TASK run on interstitial-type F defect near the boundary of non-crystalline HfO2 on non-crystalline In3GaZn2O8, site in a-HfO2 at 0.6 Å from interface no. 2, coordinated by 1 Hf in the +1 state and by 2 Hf in the -1 state (remark: one site in one model; a metastable level in HSE06; includes a wider rearrangement of the stack; involves a charge at which the stack's own anions bond to each other; not converged with the cell's size; the same calculation in HSE06 missed its lab check) finished: thermodynamic charge-state transition energy (+1/0) measured from the valence band top of amorphous In3GaZn2O8 = 0.35 eV
HISS run on S-decorated O vacancy near the interface of amorphous Al2O3 on amorphous In3GaZn2O8, 0.4 Å from interface 1 on the amorphous Al2O3 side (remark: one site in one model; a metastable level in HSE06; the passivant doesn't stay bonded at the defect; includes a wider rearrangement of the stack; its depth differs with its charge; the same calculation in HSE06 missed its lab check) finished: thermodynamic charge-state transition energy (+6/+5) measured from the valence band top of amorphous In3GaZn2O8 = 1.99 eV, thermodynamic charge-state transition energy (+5/+4) measured from the valence band top of amorphous In3GaZn2O8 = 1.34 eV